{"formula": "tetragonal CmZnSbO", "sg": "P4/nmm", "case": "Sb-121 Mossbauer data", "xc": "r²SCAN", "Sb isomer shift relative to InSb [mm/s]": 0.78, "signed quadrupole coupling constant (QCC) of Sb [mm/s]": -2.54, "V_zz(Sb) [×10²¹ V/m²]": 5.80, "asymmetry parameter η of the Sb EFG tensor": 0.00}
{"formula": "orthorhombic Ba2BiSb", "sg": "Amm2", "case": "Sb-121 Mossbauer data", "xc": "r2SCAN+rVV10", "Sb isomer shift relative to InSb [mm/s]": 0.35, "signed quadrupole coupling constant (QCC) of Sb [mm/s]": -19.63, "V_zz(Sb) [×10²¹ V/m²]": 44.8, "asymmetry parameter η of the Sb EFG tensor": 0.02}
{"formula": "Sn4Sb2TeSe", "sg": "Fmm2", "case": "121Sb Mössbauer spectrum", "xc": "r2SCAN+rVV10", "Sb isomer shift relative to InSb [mm/s]": -1.17}
{"formula": "trigonal BaCd2SbAs", "sg": "P3m1", "case": "Sb-121 Mossbauer data", "xc": "r2SCAN+rVV10", "Sb isomer shift relative to InSb [mm/s]": 0.89, "signed quadrupole coupling constant (QCC) of Sb [mm/s]": -0.06, "V_zz(Sb) [×10²¹ V/m²]": 0.139, "asymmetry parameter η of the Sb EFG tensor": 0.00}
{"formula": "orthorhombic Sc2ZnSb", "sg": "Amm2", "case": "Sb-121 Mossbauer data", "xc": "r²SCAN", "Sb isomer shift relative to InSb [mm/s]": 1.75, "signed quadrupole coupling constant (QCC) of Sb [mm/s]": 3.34, "V_zz(Sb) [×10²¹ V/m²]": -7.63, "asymmetry parameter η of the Sb EFG tensor": 0.71}
{"formula": "cubic Pd4InSb12", "sg": "Im-3", "case": "Sb-121 Mossbauer data", "xc": "r2SCAN+rVV10", "Sb isomer shift relative to InSb [mm/s]": -1.90, "signed quadrupole coupling constant (QCC) of Sb [mm/s]": 3.35, "V_zz(Sb) [×10²¹ V/m²]": -7.63, "asymmetry parameter η of the Sb EFG tensor": 0.79}
{"formula": "Li3Ni2SbO6", "sg": "C2/m", "case": "121Sb Mössbauer spectrum", "xc": "r²SCAN", "Sb isomer shift relative to InSb [mm/s]": 7.32, "signed quadrupole coupling constant (QCC) of Sb [mm/s]": 1.07, "V_zz(Sb) [×10²¹ V/m²]": -2.44, "asymmetry parameter η of the Sb EFG tensor": 0.79}
{"formula": "hexagonal Pd6GaSb2", "sg": "P-62m", "case": "Sb-121 Mossbauer data", "xc": "r²SCAN", "Sb isomer shift relative to InSb [mm/s]": 1.08, "signed quadrupole coupling constant (QCC) of Sb [mm/s]": -6.20, "V_zz(Sb) [×10²¹ V/m²]": 14.1, "asymmetry parameter η of the Sb EFG tensor": 0.00}
{"formula": "monoclinic Ca2PdSb", "sg": "P2_1/m", "case": "Sb-121 Mossbauer data", "xc": "r2SCAN+rVV10", "Sb isomer shift relative to InSb [mm/s]": 1.50, "signed quadrupole coupling constant (QCC) of Sb [mm/s]": 2.34, "V_zz(Sb) [×10²¹ V/m²]": -5.34, "asymmetry parameter η of the Sb EFG tensor": 0.42}
{"formula": "monoclinic Ba6Sb2AsSe", "sg": "P2_1/c", "case": "Sb-121 Mossbauer data", "xc": "r2SCAN+rVV10", "Sb isomer shift relative to InSb [mm/s]": 0.91, "signed quadrupole coupling constant (QCC) of Sb [mm/s]": 2.61, "V_zz(Sb) [×10²¹ V/m²]": -5.96, "asymmetry parameter η of the Sb EFG tensor": 0.91}
{"formula": "cubic Ba12Au6Sb", "sg": "Im-3", "case": "Sb-121 Mossbauer data", "xc": "r²SCAN", "Sb isomer shift relative to InSb [mm/s]": 0.71, "signed quadrupole coupling constant (QCC) of Sb [mm/s]": 0.00}
{"formula": "tetragonal Cs3SbBr7", "sg": "P4/mbm", "case": "Sb-121 Mossbauer data", "xc": "r2SCAN+rVV10", "Sb isomer shift relative to InSb [mm/s]": -4.43, "signed quadrupole coupling constant (QCC) of Sb [mm/s]": 1.46, "V_zz(Sb) [×10²¹ V/m²]": -3.32, "asymmetry parameter η of the Sb EFG tensor": 0.11}
{"formula": "orthorhombic tin antimonide (SnSb)", "sg": "Cmcm", "case": "Sb-121 Mossbauer data", "xc": "r2SCAN+rVV10", "Sb isomer shift relative to InSb [mm/s]": -1.60, "signed quadrupole coupling constant (QCC) of Sb [mm/s]": -6.25, "V_zz(Sb) [×10²¹ V/m²]": 14.3, "asymmetry parameter η of the Sb EFG tensor": 0.82}
{"formula": "monoclinic CuMgSbSe3", "sg": "P2_1/m", "case": "Sb-121 Mossbauer data", "xc": "r²SCAN", "Sb isomer shift relative to InSb [mm/s]": -6.73, "signed quadrupole coupling constant (QCC) of Sb [mm/s]": 6.79, "V_zz(Sb) [×10²¹ V/m²]": -15.5, "asymmetry parameter η of the Sb EFG tensor": 0.23}
{"formula": "La2Rh4Ge3Sb", "sg": "P-4m2", "case": "121Sb Mössbauer spectrum", "xc": "r²SCAN", "Sb isomer shift relative to InSb [mm/s]": 1.75, "signed quadrupole coupling constant (QCC) of Sb [mm/s]": 7.36, "V_zz(Sb) [×10²¹ V/m²]": -16.8, "asymmetry parameter η of the Sb EFG tensor": 0.00}
{"formula": "orthorhombic RbPbSb", "sg": "Pnma", "case": "Sb-121 Mossbauer data", "xc": "r2SCAN+rVV10", "Sb isomer shift relative to InSb [mm/s]": -0.54, "signed quadrupole coupling constant (QCC) of Sb [mm/s]": 6.19, "V_zz(Sb) [×10²¹ V/m²]": -14.1, "asymmetry parameter η of the Sb EFG tensor": 0.39}
{"formula": "monoclinic Ca3Au2Sb2", "sg": "C2/m", "case": "Sb-121 Mossbauer data", "xc": "r2SCAN+rVV10", "Sb isomer shift relative to InSb [mm/s]": 0.48, "signed quadrupole coupling constant (QCC) of Sb [mm/s]": -12.10, "V_zz(Sb) [×10²¹ V/m²]": 27.6, "asymmetry parameter η of the Sb EFG tensor": 0.65}
{"formula": "V4AlC2Sb", "sg": "P-6m2", "case": "121Sb Mössbauer spectrum", "xc": "r²SCAN", "Sb isomer shift relative to InSb [mm/s]": 0.15, "signed quadrupole coupling constant (QCC) of Sb [mm/s]": 10.70, "V_zz(Sb) [×10²¹ V/m²]": -24.4, "asymmetry parameter η of the Sb EFG tensor": 0.03}
{"formula": "Zr3Pd4Bi2Sb2", "sg": "I-42m", "case": "121Sb Mössbauer spectrum", "xc": "r²SCAN", "Sb isomer shift relative to InSb [mm/s]": 1.74, "signed quadrupole coupling constant (QCC) of Sb [mm/s]": 3.42, "V_zz(Sb) [×10²¹ V/m²]": -7.81, "asymmetry parameter η of the Sb EFG tensor": 0.11}
{"formula": "monoclinic BaAuSbTe3", "sg": "P2_1/m", "case": "Sb-121 Mossbauer data", "xc": "r2SCAN+rVV10", "Sb isomer shift relative to InSb [mm/s]": -7.11, "signed quadrupole coupling constant (QCC) of Sb [mm/s]": 2.70, "V_zz(Sb) [×10²¹ V/m²]": -6.16, "asymmetry parameter η of the Sb EFG tensor": 0.04}
{"formula": "tetragonal CaCu6Sb2", "sg": "P4/mmm", "case": "Sb-121 Mossbauer data", "xc": "r²SCAN", "Sb isomer shift relative to InSb [mm/s]": 0.34, "signed quadrupole coupling constant (QCC) of Sb [mm/s]": -8.24, "V_zz(Sb) [×10²¹ V/m²]": 18.8, "asymmetry parameter η of the Sb EFG tensor": 0.00}
{"formula": "orthorhombic Ag2AuSbS4", "sg": "Pmn2_1", "case": "Sb-121 Mossbauer data", "xc": "r²SCAN", "Sb isomer shift relative to InSb [mm/s]": 1.08, "signed quadrupole coupling constant (QCC) of Sb [mm/s]": 3.80, "V_zz(Sb) [×10²¹ V/m²]": -8.66, "asymmetry parameter η of the Sb EFG tensor": 0.78}
{"formula": "hexagonal Ti10Ge3Sb3", "sg": "P-62m", "case": "Sb-121 Mossbauer data", "xc": "r²SCAN", "Sb isomer shift relative to InSb [mm/s]": 2.17, "signed quadrupole coupling constant (QCC) of Sb [mm/s]": 5.20, "V_zz(Sb) [×10²¹ V/m²]": -11.9, "asymmetry parameter η of the Sb EFG tensor": 0.84}
{"formula": "SbH3C2O4F6", "sg": "Cc", "case": "121Sb Mössbauer spectrum", "xc": "r2SCAN+rVV10", "Sb isomer shift relative to InSb [mm/s]": 10.01, "signed quadrupole coupling constant (QCC) of Sb [mm/s]": 2.38, "V_zz(Sb) [×10²¹ V/m²]": -5.43, "asymmetry parameter η of the Sb EFG tensor": 0.96}